First-principles data

rhombohedral CuScS2 (space group R3m) by DFT-r2SCAN -> mean Bader basin volume V_Bader of Cu 13.8 Å3, mean Bader basin volume V_Bader of Sc 10.0 Å3, mean Bader basin volume V_Bader of S 25.1 Å3